compound; space group; system; theory; remark; result
Cs2F6Pd; Fm-3m; conduction electrons; r²SCAN+SOC; The electrons are so heavy that they may hop rather than move in bands, which the calculation assumes; "Seebeck coefficient at 900 K (doping 1e+18 per cm³) -820 μV/K; Seebeck coefficient at 900 K (doping 1e+19 per cm³) -622 μV/K; Seebeck coefficient at 900 K (doping 1e+20 per cm³) -423 μV/K; Seebeck coefficient at 900 K (doping 1e+21 per cm³) -222 μV/K"
SrAgSF; P4/nmm; holes; r²SCAN+SOC; -; "Seebeck coefficient at 600 K (doping 1e+18 per cm³) 713 μV/K; Seebeck coefficient at 600 K (doping 1e+19 per cm³) 515 μV/K; Seebeck coefficient at 600 K (doping 1e+20 per cm³) 317 μV/K; Seebeck coefficient at 600 K (doping 1e+21 per cm³) 122 μV/K"
C4H14Cl2NO8Sm; P2_1; -; r²SCAN and r²SCAN+rVV10; -; "electronic permittivity 2.55; ionic permittivity 2.98; refractive index 1.60; birefringence 0.052; reflectance below the gap 0.053; electronic polarisability 24.7 Å³ per formula unit"
α-AgS2Sb; C2/c; hole carriers; HSE06+SOC; -; "highest power factor over relaxation time (300 K) 22 ×10¹⁰ W/(m K² s); highest power factor over relaxation time (600 K) 36 ×10¹⁰ W/(m K² s); highest power factor over relaxation time (900 K) 42 ×10¹⁰ W/(m K² s)"
PtRb2S2; Immm; -; r²SCAN+rVV10; -; "nearest neighbours (Pt–S) 2.37 Å; nearest neighbours (Rb–S) 3.35 Å"
InO6Sr2Ta; C2/m; -; DFT (r2SCAN); -; "electron Frohlich coupling 2.38; electron polaron binding 161 meV; electron polaron mass 1.0 m_e; mean longitudinal polar phonon 66 meV"
Al2O12Si4; P-1; -; r²SCAN+rVV10; -; "mean on site force constant (Al) 381 N/m; mean on site force constant (Si) 776 N/m; mean on site force constant (O) 372 N/m"
Ge2O7SrZr; C2; -; hybrid DFT (HSE06); -; "electronic permittivity 3.27; refractive index 1.81; birefringence 0.041; reflectance below the gap 0.083; electronic polarisability 15.8 Å³ per formula unit"
AgCrF6Mg; P-31c; 600 K; r²SCAN+U; -; "cubic forces at classical thermal displacements percent of harmonic 27; four phonon percent of heat carrying phonons scattering 26; tunnelling percent of conductivity 36"
Bi5O12V2; C2; -; r²SCAN+U and HSE06; has imaginary modes; "electronic permittivity 6.45; refractive index 2.54; birefringence 0.220; reflectance below the gap 0.189; electronic polarisability 41.5 Å³ per formula unit; highest polar longitudinal frequency 744 cm-1"
SrSiAs2; I-42d; -; r²SCAN+rVV10 and r²SCAN; -; "largest longitudinal e 0.92 C/m²; largest longitudinal d 26.5 pC/N; largest shear d 109 pC/N; size of hydrostatic d 0.0 pC/N; largest longitudinal g 135 mV m/N; largest thickness coupling k2 7.1 %"
ilmenite NaBiO3; R-3; holes; r²SCAN+SOC; "The undoped crystal's own electrons and holes change the coefficient by 10 μV/K or more up to 10¹⁸ per cm³ at 900 K, and the second set's often at heavier doping and lower temperature too. Those values hang on the gap, and on giving electrons and holes the same relaxation time. r2SCAN usually makes a gap too narrow. HSE06 gives these bands a gap of 2.66 eV; The holes are so heavy that they may hop rather than move in bands, which the calculation assumes"; "Seebeck coefficient at 300 K (doping 1e+18 per cm³) 840 μV/K; Seebeck coefficient at 300 K (doping 1e+19 per cm³) 642 μV/K; Seebeck coefficient at 300 K (doping 1e+20 per cm³) 443 μV/K; Seebeck coefficient at 300 K (doping 1e+21 per cm³) 246 μV/K"
CuMg2GaS4; I-42m; electrons; r²SCAN+SOC; -; "Seebeck coefficient at 600 K (doping 1e+18 per cm³) -408 μV/K; Seebeck coefficient at 600 K (doping 1e+19 per cm³) -218 μV/K; Seebeck coefficient at 600 K (doping 1e+20 per cm³) -81 μV/K"
CrLaO6Sb; Cc; -; r²SCAN+U; -; "rms displacement along one axis at 298 K (La) 0.084 Å; rms displacement along one axis at 298 K (Cr) 0.069 Å; rms displacement along one axis at 298 K (Sb) 0.067 Å; rms displacement along one axis at 298 K (O) 0.089 Å"
orthorhombic PdSn; -; -; DFT (r2SCAN); -; "highest phonon frequency 190 cm-1; mean phonon frequency 123 cm-1; Debye temperature of the mean phonon frequency 236 K; widest phonon gap 0 cm-1; zero point energy 22.9 meV/atom; isochoric specific heat at 298 K 0.214 J/(g K)"
AlCsO2; Fd-3m; -; DFT (r2SCAN); -; "electronic permittivity 3.08; ionic permittivity 8.18; refractive index 1.75; birefringence 0.000; reflectance below the gap 0.075; electronic polarisability 6.55 Å³ per formula unit"